crystal & symmetry & case & theory & remark & result \\
\hline
Hf$_2$WSi$_2$ & P4/mbm, no. 127 & - & PBEsol & - & density of electronic states g(E) within roughly 0.4 eV on either side of the Fermi level 0.337 states/eV per atom; polycrystalline shear modulus in the Voigt-Reuss-Hill approximation 127.0 GPa; Young's modulus E in the Hill approximation 312.2 GPa; elastic constant C$_{11}$ 366.3 GPa; elastic constant C$_{12}$ 129.0 GPa; elastic constant C$_{13}$ 120.2 GPa \\
Cd$_3$Se$_2$Te & P31m, no. 157 & Sb$_\text{Cd}$ (next to 4 Se), 1 in 18 & r2SCAN & - & substitution energy E$_{sub}$ 2.53 eV \\
Nb$_2$Pt$_2$S$_7$Br & P3m1, no. 156 & middle pair & r²SCAN+D3(BJ) & doubtful: the average over energy may be far from the value at the Fermi level itself, and can even change the other way & density of electronic states g(E) within roughly 0.4 eV on either side of the Fermi level 0.389 states/eV per atom \\
HfZrS$_2$Se$_2$ & P2$_1$/m, no. 11 & freestanding sheet, 1 layer & PET-OMat-S+D3(BJ) (machine-learned potential) & - & heat of formation -1.41 eV per atom \\
LaBiO$_4$(001) surface & C2/c, no. 15 & 8.3 Å film & BLYP & doubtful: it includes the strain energy of another functional's geometry & E$_{surf}$ 0.70 J/m² \\
Ca$_2$Cu$_3$Ga & P6$_3$/mmc, no. 194 & - & HSE06 & doubtful: it includes the strain energy of another functional's geometry & heat of formation -0.21 eV per atom \\
Zr$_2$Pd$_9$Zn & P4/mmm, no. 123 & - & PBEsol & - & density of electronic states g(E) within roughly 0.4 eV on either side of the Fermi level 0.514 states/eV per atom \\
Ti$_2$Ru$_3$Ni$_2$Al$_3$(110) surface & P4mm, no. 99 & 6.4 Å film & r²SCAN+rVV10 & - & WF 4.79 eV \\
Li$_2$CrCl$_4$ & C2/c, no. 15 & neutral O$_\text{i}$, 28-atom cell & HSE06 & not the ground state; doubtful & theoretical largest spacing between adjacent energy levels near the Fermi level 2.104 eV \\
Ir3Si2 & P-3m1 & (11-20) surface, 6.0 Å film & r²SCAN+SOC & - & theoretical band gap 0.00 eV \\
ScCuOS(11$\bar{2}$0) surface & R$\bar{3}$m, no. 166 & 9.0 Å film & r²SCAN+rVV10 & - & CBM depth below vacuum 3.74 eV \\
Nb$_2$RhCo$_2$(100) surface & P4/mbm, no. 127 & 13.5 Å film & HSEsol & doubtful: it includes the strain energy of another functional's geometry & E$_{surf}$ 3.18 J/m² \\